We ran transition-state theory on optB88-vdW//r²SCAN+rVV10 on the reaction C2H3O2* + H2O → AcOH + OH* at a full inhibitor layer of acetic acid (bound by AcOH + OH* → C2H3O2* + H2O; 3.4 per nm²) on amorphous SiO<sub>2</sub> film surface with an areal OH density of 4.1/nm² (1.45 nm² cell, gas at 10 Pa) (remark: r2SCAN+rVV10 missed its lab check on layers' densities and losses; one patch of a glass that a learned potential made; the saddle covers only part of the step; the slab has a lower form) and found that its Arrhenius activation energy of the reaction from the adsorbed state (250 °C) is 0.50 eV, its log10 of the rate constant of the reaction from the adsorbed state in s⁻¹ (250 °C) is 6.8, its log10 of the reverse rate constant in s⁻¹ (250 °C) is 6.7 and its log10 of the reaction probability per collision (250 °C) is -4.5.